First-principles data

Task: estimate the HSE06 hybrid DFT result for NaScCl4 (Pbcn).
Answer: calculated band gap 5.34 eV

Task: estimate the an optimally tuned hybrid with spin-orbit coupling result for ordered Cd₀.₅Zn₀.₅SiP₂ (I4̄).
Answer: calculated band gap 2.21 eV

Task: estimate the r2SCAN+rVV10 result for LiPbHoSe₃ (Pnma) (remark: 4f levels left out).
Answer: calculated band gap 2.23 eV

Q: What does HSE06 hybrid DFT give for BiPtSbO₆ (P3̄1c)?
A: The calculated band gap is 2.81 eV.